{"formula": "ReW₂O₉", "sg": "P-3m1, #164", "case": "-3% uniaxial strain along [11-20], other dimensions held", "xc": "LDA", "D(E) averaged from about 0.4 eV below to about 0.4 eV above E_F [states/eV per atom]": 0.133, "ΔE vs. the undeformed cell [meV per atom]": 17.80, "stress along the uniaxial loading direction (positive for tension) [GPa]": -13.91}
{"formula": "SbB7N8", "sg": "Amm2", "xc": "LDA", "remark": "doubtful", "D(E) averaged from about 0.4 eV below to about 0.4 eV above E_F [states/eV per atom]": 0.169}
{"formula": "ReMoO₆", "sg": "P2₁/m, #11", "xc": "rVV10", "D(E) averaged from about 0.4 eV below to about 0.4 eV above E_F [states/eV per atom]": 0.206}
{"formula": "Co₂NiSi₆", "sg": "C2/c, #15", "xc": "vdW-DF-cx", "D(E) averaged from about 0.4 eV below to about 0.4 eV above E_F [states/eV per atom]": 0.234}
{"formula": "Co₉Al₂Ge", "sg": "P-3m1, #164", "xc": "PBE", "D(E) averaged from about 0.4 eV below to about 0.4 eV above E_F [states/eV per atom]": 1.453, "electron spin polarization in an energy window around E_F [%]": -65.62, "largest atomic spin magnetic moment [μ_B]": 1.250}
{"formula": "SnPbSi", "sg": "Pm, #6", "xc": "LAK", "D(E) averaged from about 0.4 eV below to about 0.4 eV above E_F [states/eV per atom]": 0.119}
{"formula": "Mn₂NCl", "sg": "Pm, #6", "xc": "r2SCAN+rVV10", "D(E) averaged from about 0.4 eV below to about 0.4 eV above E_F [states/eV per atom]": 0.241, "largest atomic spin magnetic moment [μ_B]": 3.744}
{"formula": "RuCo₂NiSi₈", "sg": "Cm, #8", "case": "+6.75% shear strain between [001] and [010]", "xc": "LDA", "D(E) averaged from about 0.4 eV below to about 0.4 eV above E_F [states/eV per atom]": 0.358}
{"formula": "Rh₃PtNi₂Al₆", "sg": "P4mm, #99", "xc": "r2SCAN+rVV10", "D(E) averaged from about 0.4 eV below to about 0.4 eV above E_F [states/eV per atom]": 0.367}
{"formula": "Hf₂ZrVO₈", "sg": "Cmmm, #65", "case": "-3.6% biaxial strain in the (001) plane", "xc": "PBEsol", "D(E) averaged from about 0.4 eV below to about 0.4 eV above E_F [states/eV per atom]": 0.291, "electron spin polarization in an energy window around E_F [%]": 96.45, "largest atomic spin magnetic moment [μ_B]": 0.970, "ΔE vs. the undeformed cell [meV per atom]": 35.64, "mean biaxial stress (tension positive) [GPa]": -13.64}
{"formula": "RuCo₂PdSi₈", "sg": "Pmmm, #47", "xc": "PBE", "D(E) averaged from about 0.4 eV below to about 0.4 eV above E_F [states/eV per atom]": 0.339}
{"formula": "Cr₂OSe", "sg": "P-4m2, #115", "case": "spins ferromagnetic", "xc": "PBE", "D(E) averaged from about 0.4 eV below to about 0.4 eV above E_F [states/eV per atom]": 0.458, "electron spin polarization in an energy window around E_F [%]": 36.81, "largest atomic spin magnetic moment [μ_B]": 3.072}
{"formula": "Pb3Si5C4Ge4", "sg": "P3m1", "case": "at 5 GPa", "xc": "r²SCAN", "D(E) averaged from about 0.4 eV below to about 0.4 eV above E_F [states/eV per atom]": 0.153}
{"formula": "Ir2Ag3Cu11", "sg": "P3m1", "xc": "PBE", "D(E) averaged from about 0.4 eV below to about 0.4 eV above E_F [states/eV per atom]": 0.440}
{"formula": "BaSnN₃", "sg": "Imma, #74", "case": "on the lattice of BaSnO3", "xc": "PBE", "D(E) averaged from about 0.4 eV below to about 0.4 eV above E_F [states/eV per atom]": 0.999}
{"formula": "WSn₂ReS₈", "sg": "P3m1, #156", "xc": "revTPSS", "D(E) averaged from about 0.4 eV below to about 0.4 eV above E_F [states/eV per atom]": 0.201}